Calculated properties

formula, space group, case, method, remark, result, measured
CoAg, R-3m, +1.6% biaxial strain in the (0001) plane, HSE06, "doubtful: the cells may be in different spin or electronic states, so their differences needn't come from the stated change", magnetic moment 0.97 μB per atom, -
Mo3Ir2NiSi3, P3m1, on the lattice of Mo3Co2NiSi3, PBEsol, -, calculated band gap 0.00 eV, -
C10H4Cl4N2O2, #15, pressurized to 3 GPa, r2SCAN+D3(BJ), -, longest distance from C to its first shell of neighbours 1.462 Å; change in volume -13.95 %, -
MgCdSn4O6, Pm, +1% biaxial strain in the (001) plane, rev-vdW-DF2, -, calculated smallest direct gap 0.999 eV, -
Li3PSe4 (lithium tetraselenophosphate), #31, (010) in-plane biaxial strain of -0.8%, r2SCAN+D3(BJ), doubtful, electron effective mass 0.69 electron masses, -
EuCu, #194, -, r2SCAN, -, magnetic moment 3.77 μB per atom, -
ZnMoSe4, #13, -, PET-OMAD-S (machine-learned potential), -, volume 21.6 Å³ per atom, -
Cd2Hg4S3Se3, #8, -, HSE12, -, calculated band gap 0.86 eV, -
L12 ZrPt3, -, -, r2SCAN, -, elastic constant C44 128.7 GPa; Poisson's ratio (Hill average) 0.299; longitudinal speed of sound in a polycrystal 4.779 km/s; transverse speed of sound in a polycrystal 2.561 km/s; elastic Debye temperature 335.8 K, -
ordered In0.5Ga1.5Al2NSb3, #8, -, HSE06, -, calculated band gap 0.26 eV, -
C6H11NO2, #2, under uniaxial strain of +1.5% in the [010] direction, r2SCAN+D3(BJ), doubtful: a label or description may not fit the structure that was computed, mean transverse strain -0.366 %, -
VFeNi2, #123, (001) in-plane biaxial strain of +1%, BEEF-vdW, doubtful, calculated band gap 0.00 eV, -
BaRuPF, #129, under uniaxial strain of +2% in the [100] direction, HSE06, -, density of states within about 0.2 eV of the Fermi level 0.123 states/eV per atom, -
Ga2Si2O7, #12, under uniaxial strain of -1.2% in the [001] direction, r2SCAN, -, "hole mass (harmonic mean over directions) 1.597 m_e; energy relative to the unstrained cell 1.261 meV/atom; uniaxial stress, positive in tension -3.024 GPa", -
orthorhombic CZSiS, -, under uniaxial strain of -0.75% in the [001] direction, r2SCAN, -, calculated band gap 1.82 eV, "unstrained Cu2ZnSiS4 (orthorhombic, wurtzite-derived, Pmn21): band gap = 3.04 eV"
Sc5Ge3, P63/mcm, -, r2SCAN+SOC, -, volume 20.1 Å³ per atom, -
Mo2SnS6, #164, in the unit cell of Zr2SnS6, PBEsol+DMFT, -, calculated band gap 0.00 eV, -
ordered Ga0.25In0.25Al0.5N, #12, under uniaxial strain of +0.75% in the [001] direction, WC, -, calculated smallest direct gap 2.152 eV, -
MgCd2Te3, #44, -, r2SCAN, -, volume 34.7 Å³ per atom, -
AuNiSn4, #119, -, PBEsol, -, formation energy -0.02 eV per atom, -
AgAuGa2Se4, #39, -, PET-MAD-S 1.6 (machine-learned potential), -, highest zone-centre vibration of the computed cell 264.2 cm⁻¹; energy relative to the I-4 order 40.96 meV/atom, -
C8H32B6CrO2, #14, pressurized to 4.5 GPa, DD-PBE0, "not the ground state; doubtful: the run may have ended in a false, metastable or unconverged electronic or spin state", largest spin moment on one atom 1.967 μB, -
CaAg2S2, #164, pressurized to 20 GPa, r2SCAN+rVV10, -, hole mass (harmonic mean over directions) 0.480 m_e; median energy of the optical transitions 5.907 eV, -
U2BiN2, I4/mmm, +1.6% biaxial strain in the (001) plane, WC, -, density of states within about 0.2 eV of the Fermi level 1.692 states/eV per atom; spin polarisation near the Fermi level 97.48 %; largest spin moment on one atom 1.379 μB, -